Simulation summary

## RuH2(PF3)2* dissociation to RuH(PF3)2* + H* at the (0001) surface of ruthenium
rev-vdW-DF2 results
remark: this method puts whole depositions too far uphill; a ligand is bound by another atom than usual; a bond is so stretched that an adsorbate may be little more than its pieces
reaction energy relative to isolated adsorbed species, without coadsorbate interactions: -0.07 eV

## BH2* dissociation to BH* + H* at the (110) surface of molybdenum
optB88-vdW//rev-vdW-DF2 results
remark: not checked against measurements
reaction energy relative to isolated adsorbed species, without coadsorbate interactions: 0.12 eV